Calculations on MgZnHg2STe3 (Amm2) with DFT-HSE06 yield a calculated bandgap of 0.7 eV. Calculations on a (100)-oriented surface of LaAuGaAl2 (Imm2) (6.5 Å film) with HSE03 yield a calculated bandgap of 0.0 eV. Calculations on MoPd6Zn (P4/mmm) with DFT-PBEsol yield a calculated bandgap of 0.0 eV. With DFT-PBEsol, we obtain for Mg7Zn2Al2 (C2/m) a calculated bandgap of 0.0 eV. Calculations on HfGe2SiO8 (Immm) with HSE06@PBE yield a calculated bandgap of 4.2 eV. With DFT-PBEsol, we obtain for the (0001) surface of VSn2 (P6422) (7.3 Å film) a calculated bandgap of 0.0 eV. With DFT (LDA), we obtain for Y2SnC (R-3m) a calculated bandgap of 0.0 eV. With DFT-PBEsol, we obtain for a 2D sheet of Po2Bi2S (R-3m) (2 layers) a calculated bandgap of 0.3 eV. With DFT-HSE06, we obtain for a (100)-oriented surface of D022 WNi3 (5.3 Å film) a calculated bandgap of 0.0 eV. With vdW-DF-cx, we obtain for Zn2SiF8 (C2/m) a calculated bandgap of 4.6 eV. Calculations on ordered MgMnTe1.5Se0.5 (Fmm2) with GW (G0W0 from r2SCAN) (remark: not the ground state) yield a calculated bandgap of 2.5 eV. With rVV10, we obtain for a 2D sheet of Nb2MoSe6 (C2/m) (2 layers) a calculated bandgap of 0.0 eV.